Within DFT-r2SCAN, Sr₂TeSeV₄O₁₆ [C2/m, #12] (remark: doubtful: the cell and its end members may not have kept one structure) is found to have an alloy formation enthalpy from the C2/m parent compounds SrTeV₂O₈ and SrSeV₂O₈ of 2.689 meV atom⁻¹.